DFT results

the gas-phase electron-impact dissociative ionization CrO2I2 + e⁻ → I⁺ + CrO2I + 2e⁻ was studied in CCSD(T)//ωB97X-D3(BJ) (remark: not checked against measurements; some of this molecule's thresholds have a large triples correction; includes a large, rough spin-orbit shift; spin-contaminated), where its thermochemical threshold energy at 0 K equals 12.53 eV.